Computed values

compound, case, method, computed E_gap [eV]
zinc tin trioxide, "two-dimensional crystal, two monolayers in the same orientation, oxygen above oxygen", r2SCAN+rVV10, 0.0